dinickel silicide (Ni2Si) (space group Pnma, no. 62), Ru interstitial migration, lattice parameters b < a < c by r²SCAN => ruthenium Bader net charge in the minimum-energy state -0.47 e, Ru magnetic moment in the lowest-energy configuration 0 Bohr magnetons, defect relaxation volume in the ground state 21.4 Å^3, shortest Ru–Si interatomic distance in the most stable configuration 2.37 angstrom, shortest Ru–Ni interatomic distance in the most stable configuration 2.64 angstrom